Computed values

compound, symmetry, method, remark, result
Ta2NbGaN, Cmc21, PET-OMat-S (machine-learned potential), -, shear modulus (Hill average) 78.56 GPa; Young's modulus (Hill average) 208.5 GPa; highest zone-centre vibration of the computed cell 618.0 cm⁻¹; energy of mixing from Ta3GaN and Nb3GaN in the Cmcm structure -6.610 meV/atom; Poisson's ratio (Hill average) 0.327; longitudinal speed of sound in a polycrystal 5.012 km/s
Ba2Y2Bi2S, "I4/mmm, #139", PET-OMat-S (machine-learned potential), -, shear modulus (Hill average) 15.89 GPa; Young's modulus (Hill average) 41.66 GPa; elastic constant C11 91.43 GPa; elastic constant C12 17.33 GPa; elastic constant C13 14.77 GPa; elastic constant C33 60.42 GPa
Ba3PbTi2Nb2O12, "I4mm, #107", MACE-MPA-0 (machine-learned potential), -, shear modulus (Hill average) 74.92 GPa; Young's modulus (Hill average) 190.9 GPa; highest zone-centre vibration of the computed cell 608.1 cm⁻¹; energy of mixing from Pb2TiNbO6 and Ba2TiNbO6 in the P4/mmm structure -5.818 meV/atom; Poisson's ratio (Hill average) 0.274; longitudinal speed of sound in a polycrystal 6.038 km/s
InGa2BP4, "Amm2, #38", SevenNet-l3i5 (machine-learned potential), -, shear modulus (Hill average) 26.72 GPa; Young's modulus (Hill average) 70.89 GPa; Poisson's ratio (Hill average) 0.326; Vickers hardness (empirical estimate) 4.035 GPa; longitudinal speed of sound in a polycrystal 5.010 km/s; transverse speed of sound in a polycrystal 2.543 km/s
Co2Al3Si, Fd-3m, PET-OMat-S (machine-learned potential), -, shear modulus (Hill average) 81.50 GPa; Young's modulus (Hill average) 205.7 GPa; elastic constant C11 261.9 GPa; elastic constant C12 85.19 GPa; elastic constant C44 77.22 GPa; Poisson's ratio (Hill average) 0.262
Nb2TiMoC4, "I-4m2, #119", PET-MAD-S 1.6 (machine-learned potential), -, shear modulus (Hill average) 150.2 GPa; Young's modulus (Hill average) 379.3 GPa; elastic constant C11 580.2 GPa; elastic constant C12 108.0 GPa; elastic constant C13 108.0 GPa; elastic constant C33 587.0 GPa
Hf2Sn3Se10, C2/m, r2SCAN+D3(BJ), -, shear modulus (Hill average) 18.98 GPa; Young's modulus (Hill average) 47.39 GPa; Poisson's ratio (Hill average) 0.248
Sc8AsPBi6, "Immm, #71", PET-MAD-S 1.6 (machine-learned potential), -, shear modulus (Hill average) 36.74 GPa; Young's modulus (Hill average) 92.22 GPa; highest zone-centre vibration of the computed cell 264.9 cm⁻¹; energy of mixing from Sc4AsBi3 and Sc4PBi3 in the Cmmm structure 0.444 meV/atom; Poisson's ratio (Hill average) 0.255; longitudinal speed of sound in a polycrystal 3.972 km/s
AgAlTe2, I-42d, BEEF-vdW, -, shear modulus (Hill average) 15.17 GPa; Young's modulus (Hill average) 40.29 GPa; elastic constant C11 53.26 GPa; elastic constant C12 31.29 GPa; elastic constant C13 33.19 GPa; elastic constant C33 49.61 GPa
WNi3, "I4/mmm, #139", MACE-MPA-0 (machine-learned potential), -, shear modulus (Hill average) 108.4 GPa; Young's modulus (Hill average) 284.6 GPa; elastic constant C11 339.5 GPa; elastic constant C12 213.4 GPa; elastic constant C13 195.7 GPa; elastic constant C33 395.9 GPa
Tl5F3Br2, "C2/m, #12", PET-MAD-S 1.6 (machine-learned potential), -, shear modulus (Hill average) 4.21 GPa; Young's modulus (Hill average) 11.11 GPa; Poisson's ratio (Hill average) 0.318; longitudinal speed of sound in a polycrystal 1.488 km/s; transverse speed of sound in a polycrystal 0.768 km/s; elastic Debye temperature 83.52 K
MgYAu2, "P4/mmm, #123", MACE-MPA-0 (machine-learned potential), -, shear modulus (Hill average) 28.66 GPa; Young's modulus (Hill average) 74.67 GPa; elastic constant C11 100.7 GPa; elastic constant C12 52.23 GPa; elastic constant C13 47.08 GPa; elastic constant C33 79.67 GPa
Re3CdGe2, "P6/mmm, #191", MACE-MPA-0 (machine-learned potential), -, shear modulus (Hill average) 55.65 GPa; Young's modulus (Hill average) 148.7 GPa; elastic constant C11 252.4 GPa; elastic constant C12 125.7 GPa; elastic constant C13 91.35 GPa; elastic constant C33 242.9 GPa
La3Mo2WN6, "C2/m, #12", PET-OMAD-S (machine-learned potential), -, shear modulus (Hill average) 72.17 GPa; Young's modulus (Hill average) 182.2 GPa; highest zone-centre vibration of the computed cell 731.2 cm⁻¹; energy of mixing from LaMoN2 and LaWN2 in the P4/mmm structure -1.959 meV/atom; Poisson's ratio (Hill average) 0.262; longitudinal speed of sound in a polycrystal 5.131 km/s
Mg2ZnS2Se, "Cmc21, #36", PET-MAD-S 1.6+D3(BJ) (machine-learned potential), -, shear modulus (Hill average) 22.10 GPa; Young's modulus (Hill average) 59.23 GPa; Poisson's ratio (Hill average) 0.340; longitudinal speed of sound in a polycrystal 5.355 km/s; transverse speed of sound in a polycrystal 2.638 km/s; elastic Debye temperature 312.8 K
RuPtNi3Al5, "P4mm, #99", PET-OMat-S (machine-learned potential), -, shear modulus (Hill average) 71.93 GPa; Young's modulus (Hill average) 189.0 GPa; elastic constant C11 215.7 GPa; elastic constant C12 141.1 GPa; elastic constant C13 142.8 GPa; elastic constant C33 237.7 GPa
GdSc3Cu16Ga4, "P-43m, #215", PET-OMat-S (machine-learned potential), -, shear modulus (Hill average) 44.35 GPa; Young's modulus (Hill average) 117.1 GPa; highest zone-centre vibration of the computed cell 317.7 cm⁻¹; Poisson's ratio (Hill average) 0.320; longitudinal speed of sound in a polycrystal 4.671 km/s; transverse speed of sound in a polycrystal 2.402 km/s
TiMoW4PtAl, "Pm, #6", EAM (force field), -, shear modulus (Hill average) 102.3 GPa; Young's modulus (Hill average) 271.1 GPa; highest zone-centre vibration of the computed cell 395.3 cm⁻¹; energy of mixing from TiMo5PtAl and TiW5PtAl in the Pmm2 structure -0.201 meV/atom; Poisson's ratio (Hill average) 0.326; longitudinal speed of sound in a polycrystal 5.382 km/s
CoCu4NiAl6, "P2/m, #10", MACE-MPA-0 (machine-learned potential), -, shear modulus (Hill average) 39.34 GPa; Young's modulus (Hill average) 108.3 GPa; highest zone-centre vibration of the computed cell 332.2 cm⁻¹; energy of mixing from Co5NiAl6 and Cu5NiAl6 in the P2/m structure -13.30 meV/atom; Poisson's ratio (Hill average) 0.377; longitudinal speed of sound in a polycrystal 5.830 km/s
CoNi3Cu2, "Pmn21, #31", EAM (force field), -, shear modulus (Hill average) 68.21 GPa; Young's modulus (Hill average) 177.3 GPa; Poisson's ratio (Hill average) 0.299; longitudinal speed of sound in a polycrystal 5.191 km/s; transverse speed of sound in a polycrystal 2.777 km/s; elastic Debye temperature 411.1 K
WO3, "Pm-3m, #221", PET-OMAD-S (machine-learned potential), -, shear modulus (Hill average) 125.0 GPa; Young's modulus (Hill average) 318.3 GPa; elastic constant C11 614.2 GPa; elastic constant C12 43.82 GPa; elastic constant C44 66.56 GPa; Poisson's ratio (Hill average) 0.273
MgZrCo, Cmcm, EAM (force field), doubtful: it relaxed to a cell whose proportions differ from the given one's by over 8%, shear modulus (Hill average) 37.39 GPa; Young's modulus (Hill average) 99.78 GPa; Poisson's ratio (Hill average) 0.334; longitudinal speed of sound in a polycrystal 5.276 km/s; transverse speed of sound in a polycrystal 2.633 km/s; elastic Debye temperature 336.2 K
Sn2Ge5C, Pm, PET-OMat-S (machine-learned potential), -, shear modulus (Hill average) 31.90 GPa; Young's modulus (Hill average) 81.05 GPa; Poisson's ratio (Hill average) 0.270; Vickers hardness (empirical estimate) 4.817 GPa; longitudinal speed of sound in a polycrystal 4.319 km/s; transverse speed of sound in a polycrystal 2.423 km/s
CdZn2HgSTe3, "Amm2, #38", MACE-MPA-0 (machine-learned potential), -, shear modulus (Hill average) 16.85 GPa; Young's modulus (Hill average) 44.48 GPa; highest zone-centre vibration of the computed cell 222.2 cm⁻¹; energy of mixing from CdHg3STe3 and CdZn3STe3 in the Amm2 structure 13.53 meV/atom; Poisson's ratio (Hill average) 0.320; longitudinal speed of sound in a polycrystal 3.298 km/s
CsRbBr2F2, Cmcm, PBEsol, -, shear modulus (Hill average) 7.78 GPa; Young's modulus (Hill average) 20.71 GPa; highest zone-centre vibration of the computed cell 288.1 cm⁻¹; energy of mixing from RbBrF and CsBrF in the I4/mmm structure 5.993 meV/atom; Poisson's ratio (Hill average) 0.330; longitudinal speed of sound in a polycrystal 2.743 km/s
Ba2ScBiO2Te3, "Cm, #8", SevenNet-0 (machine-learned potential), -, shear modulus (Hill average) 13.89 GPa; Young's modulus (Hill average) 35.68 GPa; highest zone-centre vibration of the computed cell 679.1 cm⁻¹; energy of mixing from Ba2Bi2O2Te3 and Ba2Sc2O2Te3 in the C2/m structure 5.444 meV/atom; Poisson's ratio (Hill average) 0.284; longitudinal speed of sound in a polycrystal 2.783 km/s
SrRhPdP2, "I-4m2, #119", MACE-MPA-0 (machine-learned potential), -, shear modulus (Hill average) 37.28 GPa; Young's modulus (Hill average) 99.47 GPa; elastic constant C11 142.0 GPa; elastic constant C12 65.86 GPa; elastic constant C13 83.22 GPa; elastic constant C33 155.1 GPa
ordered MgSe0.5Te0.5, "P4/mmm, #123", SevenNet-0 (machine-learned potential), -, shear modulus (Hill average) 28.43 GPa; Young's modulus (Hill average) 72.36 GPa; elastic constant C11 94.33 GPa; elastic constant C12 37.60 GPa; elastic constant C13 29.78 GPa; elastic constant C33 94.42 GPa
RhCu4Al5, "P4/m, #83", PET-MAD-S 1.6 (machine-learned potential), -, shear modulus (Hill average) 50.87 GPa; Young's modulus (Hill average) 135.0 GPa; elastic constant C11 207.4 GPa; elastic constant C12 62.01 GPa; elastic constant C13 118.7 GPa; elastic constant C33 154.5 GPa
Cd4HgS4Te, "Cm, #8", PET-MAD-S 1.6 (machine-learned potential), -, shear modulus (Hill average) 14.52 GPa; Young's modulus (Hill average) 39.97 GPa; Poisson's ratio (Hill average) 0.376; longitudinal speed of sound in a polycrystal 3.635 km/s; transverse speed of sound in a polycrystal 1.620 km/s; elastic Debye temperature 181.0 K
Nb2Ru, "I4/mmm, #139", MACE-MPA-0 (machine-learned potential), -, shear modulus (Hill average) 54.04 GPa; Young's modulus (Hill average) 150.2 GPa; elastic constant C11 287.5 GPa; elastic constant C12 195.9 GPa; elastic constant C13 175.3 GPa; elastic constant C33 385.2 GPa
ZnInGaSnN4, "Pm, #6", GAM, -, shear modulus (Hill average) 67.95 GPa; Young's modulus (Hill average) 170.9 GPa; highest zone-centre vibration of the computed cell 614.9 cm⁻¹; energy of mixing from ZnGa2SnN4 and ZnIn2SnN4 in the Pmm2 structure 7.007 meV/atom; Poisson's ratio (Hill average) 0.258; longitudinal speed of sound in a polycrystal 5.831 km/s